crystal  space group  case  method  result
U2SbAsSe2  P21/m  2 + 2 superlattice  DFT (PBEsol)  net magnetic moment μ 0.8 μ_B/atom
ordered Ta0.5Nb0.5S2  P-3m1, No. 164  2 + 2 superlattice  LDA+SOC  electronic DOS in a window of about ±0.4 eV centered on the Fermi energy 0.505 states/eV per atom
Mg4ZnSiAl4  Pmma, No. 51  2 + 2 superlattice  DFT (PBEsol)  formation enthalpy 0.0 eV atom⁻¹
TaNbV2Cr2  Imm2  1 + 1 superlattice  DFT (r2SCAN)  formation enthalpy -0.1 eV atom⁻¹
Nb2SeS  Pmm2  1 + 1 superlattice  hybrid DFT (HSE06)  calculated band-gap energy 0.0 eV
HgSbAs  R3m  -  hybrid DFT (HSE06)  electronic DOS in a window of about ±0.4 eV centered on the Fermi energy 0.262 states/eV per atom
MoWIr2Co4  Amm2  1 + 1 superlattice  MACE-MPA-0 (machine-learned potential)  formation enthalpy -0.1 eV atom⁻¹
BaSrMgZnN  Pmmm, No. 47  1 + 1 superlattice  hybrid DFT (HSE06)  mean atomic volume 26 A^3/atom
ordered Hf0.5Zr0.5S0.5Se1.5  Pm, No. 6  -  SevenNet-0+D3(BJ) (machine-learned potential)  Hill-averaged shear modulus G_H 19.86 GPa; Hill-averaged Young's modulus 49.92 GPa; Poisson's ratio (Hill) 0.257
Hf2Zr2C3S  Cmmm, No. 65  1 + 1 superlattice  DFT (PBEsol)  calculated band-gap energy 0.0 eV
RbZnP  P63/mmc, No. 194  -  DFT (r2SCAN)  mean atomic volume 26 A^3/atom
ordered LaZr0.5Ti0.5Si0.5Ge0.5  P222, No. 16  2 + 2 superlattice  DFT (r2SCAN)  calculated band-gap energy 0.0 eV